Computed values

[r2SCAN] CrNi2Pt (I-4m2, no. 119): average interband dielectric loss factor ε″ over the 800–2500 nm band = 61
[r2SCAN] Nb5Au2 (I4/mmm, no. 139): average interband dielectric loss factor ε″ over the 800–2500 nm band = 39
[r2SCAN] Hf7B6C3 (Cmmm, no. 65): average interband dielectric loss factor ε″ over the 800–2500 nm band = 22
[r2SCAN] ZrCu2Al2 (P4/nmm, no. 129): average interband dielectric loss factor ε″ over the 800–2500 nm band = 27
[r2SCAN] SrAl4 (I4/mmm): average interband dielectric loss factor ε″ over the 800–2500 nm band = 20
[r2SCAN] LaCeHgO2 (I4mm, no. 107): average interband dielectric loss factor ε″ over the 800–2500 nm band = 14
[r2SCAN] Ta3Mn4Al (P4/mmm): average interband dielectric loss factor ε″ over the 800–2500 nm band = 31
[r2SCAN] La3Ni2Ge3 (Cmcm): average interband dielectric loss factor ε″ over the 800–2500 nm band = 28
[r2SCAN] Y2MgIr2 (C2/c, no. 15): average interband dielectric loss factor ε″ over the 800–2500 nm band = 30
[r2SCAN] Y3Au2Si4 (C2/m, no. 12): average interband dielectric loss factor ε″ over the 800–2500 nm band = 24
[r2SCAN] MoSi (Pnma, no. 62): average interband dielectric loss factor ε″ over the 800–2500 nm band = 31
[r²SCAN+rVV10] NdSbTe (P4/nmm, no. 129): average interband dielectric loss factor ε″ over the 800–2500 nm band = 10